First-principles data

compound & system & theory & remark & result \\
\hline
vacuum-separated ZrO$_2$ (111) slab containing 8 cation planes and constructed from the non-centrosymmetric orthorhombic structure (space group Pca2_1) & spontaneous polarization along c, positive termination gains 1 F⁻ and negative termination has 1 O swapped for F, both per 46 Å² & r2SCAN+rVV10 & not checked against measurements & surface energy σ (mean of both faces, relative to the crystal and free HF and H2O at 0 K) 1.00 J m-2; formation energy relative to bulk monoclinic P21/c and gas-phase HF and H$_2$O at 0 K 212.5 meV per cation; polymorph energy of the bulk from which the slab was cut, measured from the monoclinic (P21/c) bulk 34.8 meV per cation; ΔE$_{rxn}$ per surface charge pair for bare slab + HF → modified slab + H$_2$O -3.914 eV; E$_{vac}$(P+ face) − E$_{vac}$(P− face) 0.29 eV; ionisation potential shift relative to the clean slab (measured from the bulk valence band maximum, averaged over the two faces) -0.15 eV \\
a free-standing (110) film of 2 cation layers cut from tetragonal (P42/nmc) Hf0.5Zr0.5O2 & indexed on a 3.6 × 3.6 × 5.2 Å cell, Hf and Zr in alternate planes, bare, held to its symmetry & HSE06 on r2SCAN+rVV10 geometries & not checked against measurements; keeps its phase only while its symmetry is held & surface energy σ (mean of both faces) 2.92 J m-2; E − E(bulk monoclinic P21/c) 2518.2 meV per cation; magnitude of the vacuum-level step across the film 0.00 eV \\
vacuum-separated HfO$_2$ (110) slab containing 8 cation planes and constructed from the non-centrosymmetric orthorhombic structure (space group Pca2_1) & polar axis: c, adsorbed HF: 1 per face, cell area: 36 Å² & LDA on r2SCAN+rVV10 geometries & not checked against measurements & surface energy σ (mean of both faces, relative to the crystal and free HF at 0 K) 0.59 J m-2; relative energy ΔE taking the bulk m-phase (P21/c) and isolated HF at 0 K as zero 216.5 meV per cation; polymorph energy of the bulk from which the slab was cut, measured from the monoclinic (P21/c) bulk 48.6 meV per cation; E$_{ads}$ per HF on the clean slab (negative if exothermic) -2.922 eV \\